Simulation summary

compound & symmetry & case & method & density of states N(E) averaged over approximately E$_{F}$ ± 0.4 eV [states/eV per atom] \\
\hline
SnAuPd & I4mm, #107 & - & r²SCAN & 0.350 \\
ZrHf$_{3}$C$_{2}$S$_{2}$ & P3m1, #156 & neutral hafnium vacancy (V$_\text{Hf}$) (site 2 of 3), supercell size: 32 atoms & r²SCAN-L & 0.234 \\